Calculated properties

Sc2Zr [C2/m]; DFT-r2SCAN; principal component of the electric field gradient at the zirconium site: 5.71 ×10²¹ V/m²; asymmetry parameter of the electric field gradient at Zr: 0.74; magnitude of the Zr quadrupole coupling constant: 24.3 MHz; highest pure quadrupole resonance frequency of zirconium: 6.70 MHz
CuNi₄La [P6̄m2, hexagonal]; DFT-r2SCAN; CIELAB lightness L*: 82; CIE a*: 0.00; CIE b*: 5; C* (CIELAB color): 5